Computed values

crystal; case; method; remark; orders of magnitude by which uptake on Ru(0001) is faster than on Ta₂O₅ at 150 °C; orders of magnitude by which uptake on Ru(0001) is faster than on Ta₂O₅ at 250 °C; orders of magnitude by which uptake on Ru(0001) is faster than on Ta₂O₅ at 350 °C
pair of bare Ru(0001) and, as its reference, amorphous Ta₂O₅ with 4.7 OH/nm²; initial uptake of tricarbonyl(1,3-cyclohexadiene)ruthenium with no inhibitor, at 10 Pa precursor; transition-state theory on rev-vdW-DF2//r2SCAN+rVV10 (no better than guessing on published processes); "this method missed its lab check on sticking probabilities; first steps on ideal surfaces, not a film's selectivity; one patch of a glass that a learned potential made; the slab has a lower form; this approach missed its lab check on selectivity; uptake on Ru(0001) may be too high; uptake on Ta2O5 may be too low"; 14.2; 12.5; 11.3